DFT results

Within r2SCAN+DMFT at 600 K, paramagnetic, Na2FeN2 (Ibam, no. 72) (double counting: following, bands: r2scan, kelvin: 600) is found to have a paramagnetic DMFT band gap of 0.0 eV, a largest long-time local moment (z component, paramagnetic DMFT) of 0.93 μ_B and a maximum instantaneous local moment along a single axis (DMFT) of 1.98 μ_B.
Y3RuO7 (C2221) was studied in HSE, where its theoretical smallest direct gap equals 2.45 eV.
Within r2SCAN+rVV10, Ta(CN2)N (C2/m, no. 12) is found to have a formation energy per atom of -0.41 eV/atom.
A (221) slab of CaNiPd2 (P4/mmm, no. 123) was studied in GGA-PBEsol, where its surface formation energy equals 1.03 J/m².